According to r2SCAN, a (1 1 1)-oriented surface of Ta$_{3}$Pd (Pm-3n) has an electron work function of 3.90 eV.
At the r2SCAN+rVV10 level, a (2 1 0)-oriented surface of La$_{3}$MgN (Pm-3m) shows an electron work function of 2.70 eV.
According to r2SCAN, a (1 1 -2)-oriented surface of TiNb$_{5}$C$_{4}$ (C2/m) has an electron work function of 3.92 eV.
At the LDA level, the (11-20) surface of SrLaNi8B2 (P6/mmm) (no spin) shows an electron work function of 3.95 eV.